Within hybrid DFT (HSE06), Al on Ga's site next to Mg on Ga's site in β-Ga2O3 (C2/m) (charge +1, spin 1, on the Ga site with 6 O at a mean 2.00 Å and the Ga site with 6 O at a mean 2.00 Å, about C1 symmetry, nucleus: Ga with 4 O at 1.80 to 1.93 Å, 3.63 Å from the atom with the most spin) is found to have a ⁶⁹Ga quadrupole coupling constant of 34.1 MHz, an EFG asymmetry (V$_{xx}$ − V$_{yy}$)/V$_{zz}$ of 0.31, a spin-up minus spin-down electron count in the atom's Voronoi cell of -0.006 electrons, a s-orbital spin population in the atom's PAW sphere of -0.004 electrons, a p-projected spin magnetization within the atom's PAW sphere of -0.009 electrons and a d-projected spin magnetization within the atom's PAW sphere of 0.005 electrons. Mn on Ga's site next to interstitial Be in wurtzite GaN (P63mc) (charge +2, spin 2, about Cs symmetry, nucleus: Ga with 4 N at 1.94 to 1.98 Å, 3.15 Å from the atom with the most spin, mean of 2 alike) was studied in r²SCAN on HSE06 geometries, where its ⁶⁹Ga quadrupole coupling constant equals 8.65 MHz and its spin-up minus spin-down electron count in the atom's Voronoi cell equals 0.003 electrons.